DFT results

bare Cu(111), H2O adsorbed on a full inhibitor layer of ethanethiol (bound by EtSH → C2H5S* + ½ H2; 6.1 per nm²), 1.48 nm² cell, gas at 10 Pa
functional: transition-state theory on optB88-vdW//r2SCAN+rVV10
remark: r2SCAN+rVV10 missed its lab check on layers' densities and losses
log10 of the equilibrium fractional coverage by the intact molecule, ignoring reactions (250 °C): -8.2

(012) TB in monoclinic ZrO2
functional: DFT-PBEsol
remark: not checked against measurements; a lower structure may exist; may depend on the cell's size
grain boundary energy: 1.463 J/m²

gas-phase dissociation AlCl2(dmae)⁻ → AlCl(dmae)⁻ + Cl, dmae: 2-dimethylaminoethoxo
functional: ωB97M-V//ωB97X-D3(BJ)
remark: not checked against measurements; the ion is at best metastable; a dipole-bound anion wouldn't show in this basis
dissociation energy at 0 K: 3.80 eV

(101) surface of α-cristobalite SiO2 with a single-silanol density of 4.9 nm⁻², N atom (in C12H34N4Zr; bonded to H, 2 C and Zr) of reacted Zr(NEtMe)4 (turned into C12H34N4Zr (with H2 from the slab, on O)), coverage 0.61 per nm²
functional: r2SCAN ΔSCF on r2SCAN+rVV10 geometries
remark: not checked against measurements; other products may be lower
core-level N 1s binding-energy shift (relative to N bonded to 2 C and Zr in gaseous Zr(NEtMe)4): 3.01 eV
initial-state part of the N 1s shift (relative to N bonded to 2 C and Zr in gaseous Zr(NEtMe)4): 2.91 eV
final-state (screening) part of the N 1s shift (relative to N bonded to 2 C and Zr in gaseous Zr(NEtMe)4): 0.10 eV